{"compound": "B2 PdZr", "method": "DFT (LDA)", "computed energy band gap [eV]": 0.00}
{"compound": "La8BiSc7O24", "space_group": "P-1", "method": "DFT-HSE06", "volume per atom [Å^3/atom]": 13.7}